When In on Ga's site next to Mn on Ga's site in wurtzite GaN (P63mc) (charge -1, spin 5/2, about Cs symmetry, nucleus: Ga with 4 N at 1.89 to 1.96 Å, 3.24 Å from the atom with the most spin, mean of 2 alike) is calculated with PBEsol on HSE06 geometries (remark: the isotropic part lacks core polarization), the gallium-69 contact hyperfine constant is 14.4 MHz and the ⁶⁹Ga anisotropic hyperfine parameter b (A∥ = a + 2b) is 0.62 MHz. We ran r2SCAN on HSE06 geometries on Be on Ga's site next to a vacancy of O in β-Ga2O3 (C2/m) (charge 0, spin 1/2, on the Ga site with 4 O at a mean 1.84 Å and the O site with 3 Ga at a mean 1.91 Å, about Cs symmetry, nucleus: Ga with 4 O at 1.83 to 1.88 Å, 3.42 Å from the atom with the most spin) (remark: this charge is never the stable one; the isotropic part lacks core polarization; in a test radical the isotropic part was over 25% off the all-electron value) and found that its gallium-69 contact hyperfine constant is 163 MHz and its ⁶⁹Ga anisotropic hyperfine parameter b (A∥ = a + 2b) is 4.24 MHz. We ran DFT-HSE06 on an interstitial W atom in zincblende gallium(III) arsenide (charge +3, spin 3/2, about Td symmetry, nucleus: Ga with 4 As at 2.44 to 2.47 Å, 6.23 Å from the atom with the most spin, mean of 12 alike) (remark: the isotropic part lacks core polarization) and found that its gallium-69 contact hyperfine constant is 1.46 MHz and its ⁶⁹Ga anisotropic hyperfine parameter b (A∥ = a + 2b) is 0.14 MHz. We ran DD-PBE0 on HSE06 geometries on a Mg–O defect pair (Mg<sub>Ga</sub>–O<sub>P</sub>) in cubic gallium(III) phosphide (charge -1, spin 1/2, about Cs symmetry, nucleus: Ga with 4 P at 2.36 to 2.37 Å, 3.9 Å from the atom with the most spin) (remark: the isotropic part lacks core polarization) and found that its gallium-69 contact hyperfine constant is 95.3 MHz and its ⁶⁹Ga anisotropic hyperfine parameter b (A∥ = a + 2b) is 4.33 MHz.